Calculated properties

Calculations on Ba<sub>3</sub>Bi<sub>2</sub> (No. 164) with r2SCAN+rVV10 yield a compression modulus of 27 GPa.

Calculations on DyTaO4 (P2/c) with DFT (r2SCAN) yield a compression modulus of 165 GPa.

With r2SCAN+U, we obtain for Ni<sub>2</sub>Mn<sub>3</sub>Fe(PO<sub>4</sub>)<sub>6</sub> (No. 1) a compression modulus of 150 GPa.

Calculations on BaSiTe<sub>3</sub> (No. 2) with r2SCAN+rVV10 yield a compression modulus of 19 GPa.